{"formula": "RuBe3", "sg": "Pnma", "xc": "r2SCAN meta-GGA", "volume [Å³ per atom]": 9}
{"formula": "ordered In0.5Al0.5BO3", "sg": "R-3", "case": "temperature: 300", "xc": "r2SCAN meta-GGA", "lattice thermal conductivity along c at 300 K by the Boltzmann equation in r2SCAN [W/(m K)]": 16.74}